Computed values

Compound  Space group  Case  Functional  Remark  Result  experimental value
orthorhombic ordered Si0.5Ge0.5  Pmma  (001) facet, 11.1 Å thick hydrogen-passivated film  DFT-PBEsol  -  electron affinity 3.72 eV  -
Ge2CSi7  P1  Al substituting for Ge (site 2 of 2), 1 in 8  r2SCAN+SOC  doubtful: it includes the strain energy of another functional's geometry  substitution energy 0.82 eV  -
tetragonal BiMgK  P4/nmm  (100) facet, 7.3-Å-thick slab  DFT-PBEsol  -  electron affinity 3.25 eV  -
Pb2SSe  P4/nmm  -  DFT-r2SCAN  -  lattice constant a 4.298 Å; lattice constant c 12.18 Å; density 7.758 g/cm³; mean distance to the nearest neighbour 2.992 Å; shortest distance between two atoms 2.960 Å  -
trigonal Ge4Si3C  P3m1  (11-20) facet, 7.6-Å-thick slab  DFT-PBE  -  ionization energy 4.76 eV  -
monoclinic ordered Mg0.8Zn0.2O  C2/m  -  DFT-HSE06  -  calculated widest gap near the Fermi level 5.357 eV; calculated gap between filled and empty levels 5.357 eV  -
TiTaNbC3  I4mm  -  SevenNet-0 (machine-learned potential)  -  volume 11.0 Å³/atom  -
orthorhombic Ga2SrSe4  Cccm  V_Ga^0, vs. pure elements, 28 atoms/cell  PBEsol+D3  doubtful: it includes the strain energy of another functional's geometry  defect formation energy 4.08 eV  -
monoclinic Al2Ga2InAs5  Cm  (010) facet, 4.1-Å-thick slab  DFT (LDA)  -  ionization energy 5.43 eV  -
trigonal Pb3SSeTe  P3m1  -  DFT-PBEsol  -  lattice constant a 4.346 Å; lattice constant c 10.64 Å; density 8.204 g/cm³; mean distance to the nearest neighbour 3.037 Å; shortest distance between two atoms 2.978 Å  -
cubic CuIn2  Fm-3m  -  DFT-PBE  doubtful  density of states within about 0.4 eV of the Fermi level 0.318 states/eV per atom  -
monoclinic TaTiSiGe  Cm  (010) facet, 7.1-Å-thick slab  DFT-PBEsol  -  work function 4.33 eV  -
Lu4IrCuZn2  R-3m  (10-10) surface, 5.5 Å film  DFT-PBEsol  -  surface energy 1.51 J/m2  -
TaNb2N5  Cmc21  -  MACE-MPA-0 (machine-learned potential)  -  transverse speed of sound in a polycrystal 3.025 km/s; elastic Debye temperature 429.9 K  -
rhombohedral SnPb4SeTe4  R3m  -  DFT-PBE  doubtful  mean electron mass 0.13 m_e  -
chalcopyrite CdGeP2  I-42d  (110) surface, 8.1 Å film  DFT-r2SCAN  -  calculated band gap 1.12 eV  bulk CdGeP2 (chalcopyrite, I-42d): band gap = 1.8 eV (298 K)